Relaxed structures from a DFT study of the reaction N-H* + MgCp2 → N-Mg(C5H5)* + CpH (first ligand exchange) on α-cristobalite SiO2(101) with 4.9 NH2 per nm²

They can include metastable forms, forms that only their symmetry keeps from distorting, and reference structures, such as a clean host or a free molecule. Many lattices were held, and may come from another functional. Learned potentials proposed many of the starting structures, and made any amorphous part.

A slab (10 C, 34 H, 1 Mg, 8 N, 56 O and 32 Si atoms), relaxed in r2SCAN+rVV10 with the first 40 atoms held:
141
Lattice="12.8567 0 0 -2.0524 12.6918 0 0 0 25" pbc="T T F"
H 7.08 2.814 6
H 3.353 5.987 6
H -0.375 9.16 6
H 8.755 12.333 6
H 1.73 0.184 6.474
H 10.859 3.357 6.474
H 7.132 6.53 6.474
H 3.405 9.703 6.474
O 5.86 1.102 7.332
O 2.133 4.275 7.332
O 11.262 7.448 7.332
O 7.535 10.621 7.332
Si 6.589 2.542 7.355
Si 2.862 5.715 7.355
Si -0.866 8.888 7.355
Si 8.264 12.061 7.355
Si 2.254 0.295 7.843
O 9.267 0.518 7.774
Si 11.383 3.467 7.843
O 5.539 3.691 7.774
Si 7.656 6.64 7.843
O 1.812 6.864 7.774
Si 3.929 9.813 7.843
O 10.941 10.037 7.774
O 0 2.816 7.898
O 9.129 5.989 7.898
O 5.402 9.162 7.898
O 1.675 12.335 7.898
Si 5.232 0.017 8.345
O 2.383 1.84 8.29
Si 1.505 3.19 8.345
O 11.512 5.013 8.29
Si 10.634 6.363 8.345
O 7.785 8.186 8.29
Si 6.907 9.536 8.345
O 4.058 11.358 8.29
O 7.806 2.577 8.414
O 4.078 5.75 8.414
O 0.351 8.923 8.414
O 9.481 12.096 8.414
Si 5.374 4.894 8.849
Si 9.106 1.722 8.852
O 10.41 2.675 8.866
O 6.682 5.844 8.868
Si 1.648 8.065 8.855
O 2.955 9.018 8.866
Si 10.778 11.237 8.854
O -0.773 12.19 8.868
O 5.257 0.647 9.828
O 1.574 3.807 9.825
O 10.69 7.004 9.828
O 6.911 10.179 9.82
O 5.156 4.332 10.35
O 8.905 1.183 10.364
O 1.436 7.504 10.354
O 10.562 10.664 10.352
O 9.246 5.342 11.236
Si 4.643 0.424 11.3
O 0.141 2.178 11.317
Si 0.925 3.597 11.281
Si 10.064 6.748 11.286
O 5.509 8.543 11.337
Si 6.301 9.956 11.291
O 1.815 11.694 11.339
O -0.076 4.827 11.543
O 3.621 1.631 11.63
O 9.032 7.943 11.638
O 5.296 11.166 11.648
Si 9.453 1.362 11.877
Si 5.686 4.517 11.864
Si 1.953 7.659 11.879
Si -1.74 10.835 11.864
O 10.922 0.725 12.031
O 7.164 3.873 12.006
O 3.435 7.024 12.022
O -0.267 10.197 11.999
O 9.552 2.929 12.311
Si 8.687 4.292 12.322
O 5.81 6.071 12.301
O 2.082 9.213 12.326
O 7.525 9.975 12.344
O -1.638 12.388 12.298
O 5.838 0.463 12.388
Si 12.462 1.096 12.398
O 2.098 3.611 12.398
O 11.192 6.683 12.437
Si 4.955 7.45 12.399
Si 1.256 10.605 12.403
Si 3.408 2.744 12.798
Si -0.32 5.819 12.824
Si 8.808 9.086 12.771
Si 5.098 12.295 12.804
O 8.446 0.577 12.87
O 4.702 3.724 12.872
O 0.938 6.878 12.866
O 10.124 10.031 12.873
N -0.121 1.747 13.95
N 8.836 5.073 13.888
H 8.656 6.086 13.853
N 5.198 8.109 13.957
N 1.475 11.275 13.957
H -0.358 2.735 14.069
H 5.026 9.105 14.084
H 1.297 12.271 14.079
N 3.176 1.99 14.308
N -0.578 4.997 14.255
N 8.479 8.33 14.274
N 4.873 11.561 14.326
H 7.473 8.239 14.431
H 2.204 1.891 14.587
H 8.164 4.671 14.552
H 3.899 11.445 14.589
H 12.416 1.216 14.749
H 0.27 4.802 14.776
H 4.837 7.596 14.751
H 1.133 10.761 14.757
H 11.046 8.277 14.857
H 7.555 2.175 15.009
H 10.147 1.586 15.137
H 3.772 2.234 15.084
Mg 10.523 4.744 15.12
H 8.911 8.725 15.099
H 5.412 11.922 15.102
H 0.617 7.313 15.283
C 9.646 2.345 15.724
C 8.272 2.636 15.68
C 11.407 7.754 15.733
C -0.007 7.688 16.104
H 0.375 8.696 16.331
C 8.006 3.667 16.604
C 10.683 7.067 16.649
C 10.245 3.187 16.706
H 9.602 6.973 16.677
H 7.038 4.114 16.802
H 11.253 3.097 17.101
C 9.213 4.024 17.232
C 0.006 6.829 17.325
C 11.596 6.49 17.64
H 0.9 6.56 17.872
H 9.319 4.721 18.052
H 11.289 5.888 18.486

A slab (10 C, 34 H, 1 Mg, 8 N, 56 O and 32 Si atoms), relaxed in r2SCAN+rVV10 with the first 40 atoms held:
141
Lattice="12.8567 0 0 -2.0524 12.6918 0 0 0 25" pbc="T T F"
H 7.08 2.814 6
H 3.353 5.987 6
H -0.375 9.16 6
H 8.755 12.333 6
H 1.73 0.184 6.474
H 10.859 3.357 6.474
H 7.132 6.53 6.474
H 3.405 9.703 6.474
O 5.86 1.102 7.332
O 2.133 4.275 7.332
O 11.262 7.448 7.332
O 7.535 10.621 7.332
Si 6.589 2.542 7.355
Si 2.862 5.715 7.355
Si -0.866 8.888 7.355
Si 8.264 12.061 7.355
Si 2.254 0.295 7.843
O 9.267 0.518 7.774
Si 11.383 3.467 7.843
O 5.539 3.691 7.774
Si 7.656 6.64 7.843
O 1.812 6.864 7.774
Si 3.929 9.813 7.843
O 10.941 10.037 7.774
O 0 2.816 7.898
O 9.129 5.989 7.898
O 5.402 9.162 7.898
O 1.675 12.335 7.898
Si 5.232 0.017 8.345
O 2.383 1.84 8.29
Si 1.505 3.19 8.345
O 11.512 5.013 8.29
Si 10.634 6.363 8.345
O 7.785 8.186 8.29
Si 6.907 9.536 8.345
O 4.058 11.358 8.29
O 7.806 2.577 8.414
O 4.078 5.75 8.414
O 0.351 8.923 8.414
O 9.481 12.096 8.414
Si 5.378 4.895 8.847
Si 1.65 8.068 8.845
Si 10.777 11.236 8.849
Si 9.106 1.719 8.855
O 10.409 2.676 8.868
O 6.683 5.847 8.867
O 2.954 9.021 8.868
O -0.773 12.189 8.867
O 5.244 0.632 9.84
O 1.532 3.817 9.837
O 10.673 7.01 9.816
O 6.948 10.166 9.828
O 5.171 4.326 10.342
O 1.449 7.484 10.336
O 10.547 10.647 10.334
O 8.928 1.149 10.359
Si 4.662 0.372 11.321
O 0.238 2.081 11.306
Si 0.936 3.538 11.31
O 9.284 5.342 11.292
Si 10.05 6.767 11.276
O 5.55 8.526 11.327
Si 6.345 9.935 11.303
O 1.836 11.645 11.351
O 9.024 7.958 11.622
O 5.334 11.146 11.643
O 3.64 1.562 11.714
O -0.136 4.69 11.689
Si 5.74 4.509 11.844
Si 2.025 7.628 11.838
Si -1.714 10.795 11.83
Si 9.47 1.329 11.876
O -0.245 10.132 11.903
O 7.208 3.851 11.969
O 3.5 6.991 11.961
O 10.945 0.695 12.051
O 9.572 2.884 12.303
O 5.874 6.059 12.287
O 11.266 6.802 12.348
O 2.122 9.17 12.316
O -1.579 12.347 12.258
O 5.859 0.415 12.406
Si 12.488 1.038 12.395
O 2.124 3.607 12.414
Si 8.727 4.264 12.37
Si 5.01 7.427 12.386
O 7.536 9.946 12.399
Si 1.254 10.538 12.388
Si 3.442 2.743 12.803
O 4.722 3.737 12.837
Si -0.313 5.901 12.754
O 1.03 6.79 12.804
Si 8.841 9.07 12.798
Si 5.126 12.255 12.814
O 8.472 0.54 12.878
O 10.161 10.011 12.854
N -0.217 1.738 13.948
N 8.97 4.949 13.911
N 5.2 8.081 13.947
N 1.381 11.154 13.976
H 8.729 5.929 14.054
H -0.605 8.534 14.141
H 5.002 9.07 14.081
H 0.846 11.999 14.152
H 0.736 1.746 14.306
N 3.152 2.024 14.332
H 11.162 5.031 14.305
N -0.694 5.283 14.337
N 8.601 8.308 14.299
N 4.875 11.512 14.323
H -0.231 4.39 14.518
H 3.858 1.356 14.623
H 7.641 8.246 14.621
H 3.91 11.418 14.621
H 12.018 1.394 14.668
H 8.739 4.409 14.734
H 4.871 7.55 14.742
H 1.158 10.476 14.703
H 1.762 7.578 15.032
H 2.994 2.663 15.102
H 9.254 8.451 15.055
H 5.488 11.716 15.097
C -0.298 8.431 15.175
C 0.948 7.936 15.647
H 10.643 3.315 15.94
Mg -0.7 6.348 16.272
C -1.067 8.805 16.306
H 10.811 9.268 16.287
C 10.953 4.005 16.716
H 9.185 5.357 16.931
C 0.937 8.011 17.063
H 0.157 3.307 17.193
C 10.199 5.094 17.207
C -0.647 4.016 17.353
C -0.302 8.55 17.466
H 1.739 7.706 17.722
C 10.979 5.759 18.188
C -0.627 5.097 18.271
H -0.621 8.712 18.486
H 10.664 6.602 18.786
H 0.179 5.347 18.948

A slab (10 C, 34 H, 1 Mg, 8 N, 56 O and 32 Si atoms), relaxed in r2SCAN+rVV10 with the first 40 atoms held:
141
Lattice="12.8567 0 0 -2.0524 12.6918 0 0 0 25" pbc="T T F"
H 7.08 2.814 6
H 3.353 5.987 6
H -0.375 9.16 6
H 8.755 12.333 6
H 1.73 0.184 6.474
H 10.859 3.357 6.474
H 7.132 6.53 6.474
H 3.405 9.703 6.474
O 5.86 1.102 7.332
O 2.133 4.275 7.332
O 11.262 7.448 7.332
O 7.535 10.621 7.332
Si 6.589 2.542 7.355
Si 2.862 5.715 7.355
Si -0.866 8.888 7.355
Si 8.264 12.061 7.355
Si 2.254 0.295 7.843
O 9.267 0.518 7.774
Si 11.383 3.467 7.843
O 5.539 3.691 7.774
Si 7.656 6.64 7.843
O 1.812 6.864 7.774
Si 3.929 9.813 7.843
O 10.941 10.037 7.774
O 0 2.816 7.898
O 9.129 5.989 7.898
O 5.402 9.162 7.898
O 1.675 12.335 7.898
Si 5.232 0.017 8.345
O 2.383 1.84 8.29
Si 1.505 3.19 8.345
O 11.512 5.013 8.29
Si 10.634 6.363 8.345
O 7.785 8.186 8.29
Si 6.907 9.536 8.345
O 4.058 11.358 8.29
O 7.806 2.577 8.414
O 4.078 5.75 8.414
O 0.351 8.923 8.414
O 9.481 12.096 8.414
Si 5.377 4.896 8.846
Si 1.649 8.067 8.85
Si 9.108 1.721 8.853
O 10.41 2.677 8.866
O 6.683 5.847 8.867
O 2.954 9.02 8.868
Si 10.776 11.236 8.85
O -0.772 12.187 8.868
O 5.236 0.621 9.845
O 1.561 3.813 9.832
O 10.685 6.994 9.829
O 6.92 10.175 9.823
O 5.168 4.328 10.341
O 1.439 7.49 10.342
O 10.532 10.652 10.336
O 8.933 1.164 10.36
Si 4.65 0.361 11.325
O 0.239 2.051 11.257
Si 0.93 3.512 11.282
O 9.244 5.339 11.267
Si 10.053 6.744 11.287
O 5.523 8.523 11.32
Si 6.315 9.935 11.296
O 1.828 11.63 11.364
O -0.159 4.66 11.612
O 9.045 7.947 11.64
O 3.621 1.549 11.713
O 5.3 11.136 11.661
Si -1.738 10.791 11.837
Si 9.461 1.356 11.88
Si 5.705 4.515 11.854
Si 1.984 7.613 11.86
O -0.27 10.128 11.901
O 7.172 3.855 12.006
O 3.466 6.989 11.981
O 10.937 0.731 12.076
O 9.563 2.921 12.293
O 5.841 6.063 12.298
O -1.598 12.342 12.274
O 5.842 0.417 12.413
Si 12.49 1.045 12.381
O 2.089 3.578 12.415
Si 8.692 4.278 12.356
O 11.226 6.684 12.403
Si 4.976 7.435 12.391
O 2.079 9.153 12.354
O 7.524 9.948 12.364
Si 1.225 10.529 12.395
Si 3.416 2.729 12.803
O 4.683 3.738 12.833
Si -0.317 5.804 12.753
O 0.978 6.768 12.807
Si 8.815 9.072 12.797
Si 5.117 12.264 12.82
O 8.457 0.553 12.855
O 10.134 10.015 12.863
N -0.17 1.782 13.917
N 8.836 5.036 13.921
H 8.55 6.024 13.9
N 5.177 8.102 13.944
N 1.332 11.164 13.978
H 5.013 9.098 14.075
H 0.839 12.038 14.134
H -0.284 3.961 14.154
N -0.542 4.951 14.249
H 0.773 1.704 14.293
N 3.141 2.009 14.336
N 8.5 8.325 14.291
N 4.911 11.547 14.349
H 3.884 1.39 14.644
H 12.015 1.528 14.632
H 8.221 4.552 14.597
H 7.522 8.325 14.566
H 4.841 7.587 14.746
H 1.106 10.527 14.734
H 3.95 11.432 14.651
H 11.243 8.466 14.825
H 9.904 1.448 14.928
H 7.319 2.062 14.952
H 0 5.378 15.016
H 2.952 2.657 15.093
H 9.111 8.492 15.077
H 5.485 11.883 15.111
Mg 10.473 5.009 15.322
H 0.923 7.922 15.381
C 9.45 2.214 15.545
C 8.081 2.515 15.577
C 11.58 7.771 15.585
C 0.063 7.504 15.891
C 10.766 6.973 16.44
C 10.114 3.055 16.475
C 7.876 3.545 16.521
H 9.699 7.092 16.62
H 11.136 2.942 16.831
H 6.923 3.991 16.783
C 0.106 6.537 16.921
C 9.119 3.886 17.082
C 11.644 6.211 17.272
H 0.999 6.132 17.38
H 9.276 4.567 17.909
H 11.346 5.571 18.094

A slab (10 C, 34 H, 1 Mg, 8 N, 56 O and 32 Si atoms), relaxed in r2SCAN+rVV10 with the first 40 atoms held:
141
Lattice="12.8567 0 0 -2.0524 12.6918 0 0 0 25" pbc="T T F"
H 7.08 2.814 6
H 3.353 5.987 6
H -0.375 9.16 6
H 8.755 12.333 6
H 1.73 0.184 6.474
H 10.859 3.357 6.474
H 7.132 6.53 6.474
H 3.405 9.703 6.474
O 5.86 1.102 7.332
O 2.133 4.275 7.332
O 11.262 7.448 7.332
O 7.535 10.621 7.332
Si 6.589 2.542 7.355
Si 2.862 5.715 7.355
Si -0.866 8.888 7.355
Si 8.264 12.061 7.355
Si 2.254 0.295 7.843
O 9.267 0.518 7.774
Si 11.383 3.467 7.843
O 5.539 3.691 7.774
Si 7.656 6.64 7.843
O 1.812 6.864 7.774
Si 3.929 9.813 7.843
O 10.941 10.037 7.774
O 0 2.816 7.898
O 9.129 5.989 7.898
O 5.402 9.162 7.898
O 1.675 12.335 7.898
Si 5.232 0.017 8.345
O 2.383 1.84 8.29
Si 1.505 3.19 8.345
O 11.512 5.013 8.29
Si 10.634 6.363 8.345
O 7.785 8.186 8.29
Si 6.907 9.536 8.345
O 4.058 11.358 8.29
O 7.806 2.577 8.414
O 4.078 5.75 8.414
O 0.351 8.923 8.414
O 9.481 12.096 8.414
Si 5.377 4.896 8.846
Si 1.649 8.066 8.85
Si 10.776 11.236 8.85
Si 9.108 1.721 8.854
O 10.411 2.677 8.866
O 6.683 5.846 8.867
O 2.954 9.02 8.868
O -0.772 12.187 8.868
O 5.236 0.621 9.846
O 1.564 3.813 9.832
O 10.686 6.997 9.828
O 6.923 10.173 9.824
O 5.167 4.327 10.34
O 1.44 7.488 10.342
O 10.533 10.651 10.335
O 8.932 1.166 10.362
Si 4.653 0.361 11.327
O 0.24 2.053 11.257
Si 0.933 3.513 11.282
O 9.25 5.338 11.26
Si 10.056 6.744 11.285
O 5.523 8.524 11.322
Si 6.318 9.935 11.297
O 1.831 11.63 11.366
O -0.157 4.66 11.61
O 9.047 7.945 11.644
O 3.624 1.549 11.716
O 5.307 11.139 11.659
Si -1.735 10.791 11.835
Si 9.462 1.358 11.881
Si 5.707 4.514 11.851
Si 1.986 7.61 11.859
O -0.267 10.128 11.9
O 7.175 3.854 11.999
O 3.468 6.987 11.98
O 10.937 0.73 12.073
O 9.566 2.923 12.295
O 5.845 6.063 12.294
O -1.596 12.343 12.269
O 5.845 0.416 12.415
Si 12.491 1.045 12.379
O 2.092 3.578 12.416
Si 8.694 4.28 12.352
O 11.229 6.684 12.401
Si 4.978 7.433 12.391
O 2.081 9.15 12.352
O 7.526 9.945 12.367
Si 1.228 10.527 12.395
Si 3.419 2.73 12.805
O 4.688 3.738 12.833
Si -0.315 5.802 12.753
O 0.982 6.764 12.807
Si 8.82 9.072 12.799
Si 5.121 12.264 12.821
O 8.459 0.556 12.857
O 10.137 10.017 12.862
N -0.174 1.778 13.917
N 8.833 5.049 13.911
H 8.547 6.036 13.884
N 5.18 8.097 13.945
N 1.337 11.159 13.978
H -0.304 3.952 14.148
H 5.014 9.092 14.078
H 0.85 12.036 14.136
N -0.548 4.947 14.246
H 0.773 1.708 14.289
N 3.143 2.015 14.339
N 8.512 8.33 14.296
N 4.913 11.542 14.347
H 12.02 1.507 14.633
H 8.216 4.569 14.589
H 7.536 8.329 14.578
H 3.952 11.428 14.649
H 3.888 1.4 14.652
H 4.85 7.578 14.747
H 1.107 10.521 14.733
H 11.287 8.468 14.827
H 9.854 1.466 14.95
H 7.27 2.093 14.946
H 0.001 5.363 15.014
H 2.948 2.664 15.094
H 9.128 8.499 15.078
H 5.49 11.869 15.111
Mg 10.466 5.031 15.318
H 0.964 7.89 15.377
C 9.398 2.241 15.555
C 8.03 2.549 15.572
C -1.237 7.77 15.588
C 0.099 7.485 15.89
C 10.797 6.982 16.445
C 10.06 3.092 16.478
C 7.824 3.595 16.5
H 9.733 7.118 16.629
H 6.872 4.052 16.746
H 11.078 2.975 16.844
C 0.131 6.516 16.919
C 9.065 3.938 17.065
C 11.666 6.208 17.274
H 1.02 6.097 17.376
H 9.22 4.632 17.882
H 11.361 5.573 18.097

A slab (10 C, 34 H, 1 Mg, 8 N, 56 O and 32 Si atoms), relaxed in r2SCAN+rVV10 with the first 40 atoms held:
141
Lattice="12.8567 0 0 -2.0524 12.6918 0 0 0 25" pbc="T T F"
H 7.08 2.814 6
H 3.353 5.987 6
H -0.375 9.16 6
H 8.755 12.333 6
H 1.73 0.184 6.474
H 10.859 3.357 6.474
H 7.132 6.53 6.474
H 3.405 9.703 6.474
O 5.86 1.102 7.332
O 2.133 4.275 7.332
O 11.262 7.448 7.332
O 7.535 10.621 7.332
Si 6.589 2.542 7.355
Si 2.862 5.715 7.355
Si -0.866 8.888 7.355
Si 8.264 12.061 7.355
Si 2.254 0.295 7.843
O 9.267 0.518 7.774
Si 11.383 3.467 7.843
O 5.539 3.691 7.774
Si 7.656 6.64 7.843
O 1.812 6.864 7.774
Si 3.929 9.813 7.843
O 10.941 10.037 7.774
O 0 2.816 7.898
O 9.129 5.989 7.898
O 5.402 9.162 7.898
O 1.675 12.335 7.898
Si 5.232 0.017 8.345
O 2.383 1.84 8.29
Si 1.505 3.19 8.345
O 11.512 5.013 8.29
Si 10.634 6.363 8.345
O 7.785 8.186 8.29
Si 6.907 9.536 8.345
O 4.058 11.358 8.29
O 7.806 2.577 8.414
O 4.078 5.75 8.414
O 0.351 8.923 8.414
O 9.481 12.096 8.414
Si 5.378 4.895 8.847
Si 1.65 8.068 8.846
Si 10.777 11.236 8.848
Si 9.106 1.719 8.856
O 10.409 2.675 8.867
O 6.682 5.848 8.867
O 2.954 9.021 8.868
O -0.773 12.189 8.867
O 5.247 0.634 9.839
O 1.533 3.82 9.836
O 10.672 7.009 9.817
O 6.945 10.165 9.828
O 5.175 4.325 10.342
O 1.446 7.486 10.338
O 10.547 10.645 10.332
O 8.927 1.149 10.36
Si 4.662 0.369 11.317
O 0.235 2.074 11.284
Si 0.932 3.531 11.305
O 9.275 5.343 11.286
Si 10.045 6.765 11.277
O 5.545 8.527 11.329
Si 6.342 9.936 11.303
O 1.839 11.639 11.339
O 9.023 7.96 11.624
O 5.331 11.147 11.642
O 3.636 1.557 11.712
O -0.14 4.682 11.688
Si 5.739 4.508 11.847
Si 2.017 7.626 11.842
Si -1.715 10.797 11.829
Si 9.469 1.331 11.877
O -0.246 10.133 11.905
O 7.207 3.855 11.981
O 3.493 6.992 11.966
O 10.944 0.697 12.052
O 9.572 2.886 12.303
O 5.867 6.059 12.289
O 2.113 9.168 12.326
O -1.578 12.349 12.251
O 5.855 0.413 12.406
Si 12.489 1.041 12.385
O 2.118 3.597 12.412
Si 8.729 4.267 12.373
O 11.26 6.795 12.351
Si 5.004 7.428 12.388
O 7.534 9.949 12.396
Si 1.254 10.542 12.384
Si 3.439 2.739 12.8
O 4.718 3.733 12.833
Si -0.32 5.891 12.752
O 1.02 6.786 12.807
Si 8.839 9.074 12.797
Si 5.124 12.256 12.813
O 8.469 0.542 12.878
O 10.159 10.016 12.854
N -0.202 1.753 13.926
N 8.988 4.957 13.907
N 5.195 8.082 13.948
N 1.386 11.18 13.963
H 8.733 5.931 14.062
H 5.001 9.072 14.084
H 0.875 12.043 14.12
H -0.607 8.619 14.184
H 0.744 1.745 14.3
N 3.151 2.021 14.331
H 11.14 5.047 14.313
N -0.707 5.272 14.336
N 8.596 8.317 14.3
N 4.874 11.511 14.322
H -0.27 4.365 14.52
H 3.877 1.384 14.64
H 12.002 1.482 14.649
H 7.634 8.249 14.615
H 3.908 11.415 14.618
H 8.828 4.412 14.742
H 4.873 7.551 14.745
H 1.15 10.525 14.704
H 1.823 7.754 14.991
H 2.958 2.663 15.092
H 9.238 8.478 15.062
H 5.484 11.719 15.097
C -0.279 8.482 15.208
C 1 8.03 15.635
H 10.484 2.81 15.963
Mg -0.564 6.364 16.19
C -1.053 8.738 16.369
H 10.799 9.142 16.393
C 10.927 3.548 16.623
H 0.18 2.862 16.789
C 12.269 3.586 17.038
H 9.215 4.911 17.054
C 1.004 8.015 17.054
C 10.265 4.665 17.163
C -0.258 8.454 17.503
H 1.834 7.719 17.682
C -0.402 4.729 17.85
C 11.191 5.399 17.939
H 0.483 4.971 18.427
H -0.569 8.543 18.535
H 10.96 6.232 18.591

A slab (10 C, 34 H, 1 Mg, 8 N, 56 O and 32 Si atoms), relaxed in r2SCAN+rVV10 with the first 40 atoms held:
141
Lattice="12.8567 0 0 -2.0524 12.6918 0 0 0 25" pbc="T T F"
H 7.08 2.814 6
H 3.353 5.987 6
H -0.375 9.16 6
H 8.755 12.333 6
H 1.73 0.184 6.474
H 10.859 3.357 6.474
H 7.132 6.53 6.474
H 3.405 9.703 6.474
O 5.86 1.102 7.332
O 2.133 4.275 7.332
O 11.262 7.448 7.332
O 7.535 10.621 7.332
Si 6.589 2.542 7.355
Si 2.862 5.715 7.355
Si -0.866 8.888 7.355
Si 8.264 12.061 7.355
Si 2.254 0.295 7.843
O 9.267 0.518 7.774
Si 11.383 3.467 7.843
O 5.539 3.691 7.774
Si 7.656 6.64 7.843
O 1.812 6.864 7.774
Si 3.929 9.813 7.843
O 10.941 10.037 7.774
O 0 2.816 7.898
O 9.129 5.989 7.898
O 5.402 9.162 7.898
O 1.675 12.335 7.898
Si 5.232 0.017 8.345
O 2.383 1.84 8.29
Si 1.505 3.19 8.345
O 11.512 5.013 8.29
Si 10.634 6.363 8.345
O 7.785 8.186 8.29
Si 6.907 9.536 8.345
O 4.058 11.358 8.29
O 7.806 2.577 8.414
O 4.078 5.75 8.414
O 0.351 8.923 8.414
O 9.481 12.096 8.414
Si 5.376 4.895 8.845
Si 10.777 11.237 8.846
Si 9.106 1.719 8.856
O 10.409 2.675 8.867
O 6.683 5.846 8.867
Si 1.649 8.066 8.852
O 2.955 9.02 8.866
O -0.774 12.19 8.867
O 5.252 0.651 9.831
O 1.551 3.81 9.836
O 10.667 7 9.824
O 6.943 10.169 9.825
O 5.156 4.325 10.336
O 1.447 7.498 10.349
O 10.554 10.638 10.328
O 8.926 1.152 10.361
Si 4.66 0.378 11.303
O 0.203 2.126 11.318
Si 0.934 3.568 11.306
O 9.295 5.348 11.329
Si 10.065 6.771 11.299
O 5.549 8.523 11.324
Si 6.335 9.936 11.297
O 1.839 11.647 11.301
O -0.094 4.762 11.642
O 9.036 7.966 11.642
O 5.318 11.143 11.634
O 3.63 1.559 11.708
Si 5.732 4.504 11.835
Si -1.708 10.815 11.82
Si 9.462 1.332 11.88
O 7.2 3.845 11.94
Si 2.008 7.643 11.861
O -0.241 10.154 11.921
O 3.486 7.002 11.976
O 10.938 0.701 12.059
O -1.57 12.375 12.21
O 9.554 2.884 12.32
O 5.861 6.053 12.283
O 2.126 9.192 12.323
O 5.851 0.42 12.395
Si 12.482 1.052 12.388
O 2.12 3.606 12.419
Si 8.708 4.264 12.38
O 11.268 6.81 12.379
Si 5.001 7.425 12.383
O 7.528 9.96 12.387
Si 1.268 10.565 12.371
Si 3.436 2.741 12.796
O 4.725 3.725 12.833
Si -0.311 5.894 12.795
O 1.015 6.833 12.848
Si 8.84 9.098 12.794
O 10.15 10.055 12.849
Si 5.113 12.253 12.803
O 8.463 0.532 12.876
N 8.861 4.941 13.939
N 5.211 8.078 13.946
N 1.44 11.258 13.925
N -0.212 1.687 13.965
H 8.652 5.934 14.036
H 0.942 12.135 14.048
H -0.954 8.505 14.115
H 4.997 9.066 14.074
H 0.733 1.657 14.338
N 3.152 2.023 14.331
N -0.65 5.25 14.333
N 8.593 8.372 14.315
N 4.85 11.51 14.311
H 11.206 5.089 14.45
H -0.175 4.38 14.55
H 7.625 8.29 14.609
H 3.88 11.424 14.596
H 3.902 1.422 14.656
H 11.99 1.358 14.661
H 8.47 4.43 14.719
H 4.862 7.548 14.733
H 1.192 10.646 14.697
H 2.927 2.669 15.079
H 9.211 8.581 15.085
C -0.564 8.877 15.053
H 5.461 11.702 15.09
H 1.255 7.631 15.354
H 10.853 10.5 15.568
C 0.614 8.428 15.707
C -1.12 9.929 15.826
H 9.471 6.081 16.252
C 0.782 9.203 16.887
C -0.291 10.129 16.961
Mg -1.18 7.951 17.063
C 9.945 6.419 17.163
H 11.628 4.975 17.4
H 1.586 9.104 17.605
H -0.448 10.859 17.744
C 11.089 5.837 17.768
H 8.71 8.184 17.756
C 9.556 7.535 17.947
C 11.407 6.596 18.924
C 10.458 7.646 19.035
H -0.636 6.399 19.61
H 10.427 8.394 19.815

A slab (10 C, 34 H, 1 Mg, 8 N, 56 O and 32 Si atoms), relaxed in r2SCAN+rVV10 with the first 40 atoms held:
141
Lattice="12.8567 0 0 -2.0524 12.6918 0 0 0 25" pbc="T T F"
H 7.08 2.814 6
H 3.353 5.987 6
H -0.375 9.16 6
H 8.755 12.333 6
H 1.73 0.184 6.474
H 10.859 3.357 6.474
H 7.132 6.53 6.474
H 3.405 9.703 6.474
O 5.86 1.102 7.332
O 2.133 4.275 7.332
O 11.262 7.448 7.332
O 7.535 10.621 7.332
Si 6.589 2.542 7.355
Si 2.862 5.715 7.355
Si -0.866 8.888 7.355
Si 8.264 12.061 7.355
Si 2.254 0.295 7.843
O 9.267 0.518 7.774
Si 11.383 3.467 7.843
O 5.539 3.691 7.774
Si 7.656 6.64 7.843
O 1.812 6.864 7.774
Si 3.929 9.813 7.843
O 10.941 10.037 7.774
O 0 2.816 7.898
O 9.129 5.989 7.898
O 5.402 9.162 7.898
O 1.675 12.335 7.898
Si 5.232 0.017 8.345
O 2.383 1.84 8.29
Si 1.505 3.19 8.345
O 11.512 5.013 8.29
Si 10.634 6.363 8.345
O 7.785 8.186 8.29
Si 6.907 9.536 8.345
O 4.058 11.358 8.29
O 7.806 2.577 8.414
O 4.078 5.75 8.414
O 0.351 8.923 8.414
O 9.481 12.096 8.414
Si 5.377 4.896 8.846
Si 1.649 8.067 8.849
Si 10.775 11.236 8.85
Si 9.108 1.72 8.853
O 10.41 2.676 8.865
O 6.683 5.846 8.866
O 2.954 9.02 8.868
O -0.773 12.187 8.868
O 5.236 0.62 9.846
O 1.563 3.813 9.832
O 10.688 6.998 9.827
O 6.921 10.173 9.824
O 5.166 4.328 10.341
O 1.44 7.489 10.341
O 10.532 10.651 10.335
O 8.934 1.164 10.36
Si 4.651 0.363 11.327
O 0.239 2.054 11.258
Si 0.932 3.514 11.282
O 9.243 5.342 11.254
Si 10.053 6.745 11.283
O 5.518 8.529 11.322
Si 6.316 9.938 11.296
O 1.826 11.634 11.368
O -0.157 4.662 11.609
O 9.046 7.948 11.64
O 3.624 1.554 11.711
O 5.306 11.144 11.658
Si -1.738 10.792 11.835
Si 9.461 1.361 11.88
Si 5.704 4.517 11.852
Si 1.984 7.614 11.858
O -0.27 10.128 11.899
O 7.171 3.857 12.002
O 3.466 6.99 11.981
O 10.936 0.734 12.077
O 9.565 2.928 12.286
Si 8.692 4.284 12.347
O 5.843 6.067 12.293
O 2.08 9.155 12.35
O -1.598 12.343 12.268
O 5.841 0.417 12.416
Si 12.49 1.046 12.381
O 2.091 3.579 12.416
O 11.224 6.681 12.401
Si 4.976 7.438 12.391
O 7.523 9.946 12.366
Si 1.224 10.53 12.396
Si 3.419 2.731 12.804
O 4.684 3.742 12.834
Si -0.317 5.804 12.752
O 0.978 6.77 12.804
Si 8.817 9.072 12.797
Si 5.119 12.267 12.82
O 8.455 0.561 12.855
O 10.134 10.018 12.862
N -0.17 1.78 13.919
N 8.837 5.054 13.906
H 8.557 6.044 13.879
N 5.179 8.102 13.945
N 1.33 11.159 13.981
H -0.292 3.955 14.149
H 5.014 9.097 14.079
H 0.838 12.032 14.141
N -0.543 4.948 14.246
H 0.776 1.707 14.29
N 3.144 2.01 14.336
N 8.507 8.325 14.292
N 4.914 11.545 14.347
H 3.888 1.39 14.643
H 12.021 1.516 14.635
H 8.217 4.578 14.585
H 7.532 8.327 14.575
H 4.852 7.584 14.749
H 1.102 10.518 14.734
H 3.953 11.432 14.652
H 11.271 8.464 14.82
H 9.852 1.459 14.923
H 7.272 2.105 14.928
H 0.001 5.368 15.015
H 2.955 2.656 15.095
H 9.126 8.489 15.074
H 5.492 11.873 15.109
Mg 10.469 5.023 15.31
H 0.955 7.913 15.359
C 9.403 2.233 15.533
C 8.037 2.55 15.556
C -1.244 7.771 15.579
C 0.097 7.5 15.877
C 10.802 6.976 16.441
C 10.072 3.073 16.461
C 7.84 3.593 16.489
H 9.738 7.103 16.632
H 6.892 4.056 16.738
H 11.09 2.949 16.823
C 0.142 6.535 16.909
C 9.084 3.922 17.055
C 11.682 6.213 17.269
H 1.037 6.125 17.362
H 9.246 4.61 17.876
H 11.387 5.575 18.093
